At the r2SCAN+rVV10//rev-vdW-DF2 level, Ti(CH3CH(CH3)OH)(CH3CH(CH3)O)2(NH2) adsorbed on N/Ti-terminated TiN(100) (remark: the same calculation in rev-vdW-DF2 missed its lab check) shows a reaction energy of formation from solid titanium and the gases CH4, H2O, NH3 and H2 of 0.39 eV.

According to optB88-vdW//rev-vdW-DF2, atomic carbon adsorbed on nickel (111) (remark: the same calculation in rev-vdW-DF2 missed its lab check) has a ΔE_form (ref. CH4(g) and H2(g)) of 2.00 eV.